Simulation summary

Na2Cu2ZrS4 (C2/m) / r2SCAN / Zr a-axis RMS displacement at 298 K: 0.093 Å / rms displacement of Zr along the b axis at 298 K: 0.089 Å / 298 K rms displacement ⟨u_c²⟩^(1/2) of zirconium atoms: 0.096 Å / S a-axis RMS displacement at 298 K: 0.095 Å / rms displacement of S along the b axis at 298 K: 0.095 Å / 298 K rms displacement ⟨u_c²⟩^(1/2) of sulfur atoms: 0.096 Å
ZnSe2O5 (zinc diselenite) (Pbcn) / r2SCAN / O a-axis RMS displacement at 298 K: 0.112 Å / rms displacement of O along the b axis at 298 K: 0.102 Å / 298 K rms displacement ⟨u_c²⟩^(1/2) of oxygen atoms: 0.121 Å
CaTaO2N (calcium tantalum oxynitride) (Pmc21) / r2SCAN / O a-axis RMS displacement at 298 K: 0.077 Å / rms displacement of O along the b axis at 298 K: 0.078 Å / 298 K rms displacement ⟨u_c²⟩^(1/2) of oxygen atoms: 0.088 Å / N a-axis RMS displacement at 298 K: 0.088 Å / rms displacement of N along the b axis at 298 K: 0.071 Å / 298 K rms displacement ⟨u_c²⟩^(1/2) of nitrogen atoms: 0.066 Å
SrMgP2O7 (strontium magnesium pyrophosphate) (P21/c) / r2SCAN / P a-axis RMS displacement at 298 K: 0.072 Å / rms displacement of P along the b axis at 298 K: 0.070 Å / 298 K rms displacement ⟨u_c²⟩^(1/2) of phosphorus atoms: 0.071 Å / O a-axis RMS displacement at 298 K: 0.099 Å / rms displacement of O along the b axis at 298 K: 0.092 Å / 298 K rms displacement ⟨u_c²⟩^(1/2) of oxygen atoms: 0.096 Å
YRhTeO6 (P-31c) / r2SCAN / 298 K rms displacement ⟨u_c²⟩^(1/2) of yttrium atoms: 0.062 Å / Y RMS displacement ⊥ c at 298 K: 0.069 Å / 298 K rms displacement ⟨u_c²⟩^(1/2) of rhodium atoms: 0.063 Å / Rh RMS displacement ⊥ c at 298 K: 0.051 Å / 298 K rms displacement ⟨u_c²⟩^(1/2) of tellurium atoms: 0.061 Å / Te RMS displacement ⊥ c at 298 K: 0.051 Å
NiSi3P4 (I-42m) / r2SCAN / 298 K rms displacement ⟨u_c²⟩^(1/2) of nickel atoms: 0.074 Å / Ni RMS displacement ⊥ c at 298 K: 0.075 Å / 298 K rms displacement ⟨u_c²⟩^(1/2) of silicon atoms: 0.074 Å / Si RMS displacement ⊥ c at 298 K: 0.075 Å / 298 K rms displacement ⟨u_c²⟩^(1/2) of phosphorus atoms: 0.072 Å / P RMS displacement ⊥ c at 298 K: 0.073 Å
Tb2OSeF2 (P63/m) / r2SCAN / 298 K rms displacement ⟨u_c²⟩^(1/2) of terbium atoms: 0.064 Å / Tb RMS displacement ⊥ c at 298 K: 0.069 Å / 298 K rms displacement ⟨u_c²⟩^(1/2) of oxygen atoms: 0.073 Å / O RMS displacement ⊥ c at 298 K: 0.074 Å / 298 K rms displacement ⟨u_c²⟩^(1/2) of selenium atoms: 0.076 Å / Se RMS displacement ⊥ c at 298 K: 0.077 Å
InVO4 (indium vanadate) (Cmcm) / r2SCAN / O a-axis RMS displacement at 298 K: 0.094 Å / rms displacement of O along the b axis at 298 K: 0.095 Å / 298 K rms displacement ⟨u_c²⟩^(1/2) of oxygen atoms: 0.092 Å